vdW-DF predicts that CuBiS2 (I-42d) has an enthalpy of formation of -0.31 eV per atom. When CuBiS2 (Pnma) is measured, the formation enthalpy is -138.2 kJ/mol (298 K, EMF). HSE predicts that Pd3S (Cmcm) (+1.5% uniaxial strain along [100]) has a calculated band-gap energy of 0.00 eV. GGA-PBEsol gives Rh4Fe (R-3m) (remark: without LO-TO splitting) a highest phonon wavenumber at q = 0 (without LO–TO splitting) of 285 1/cm. MACE-MPA-0 (machine-learned potential) predicts that P2Ir2O7 (Fd-3m) has a frequency of the lowest Γ-point optical mode (negative values denote imaginary frequencies) of -417.5 1/cm.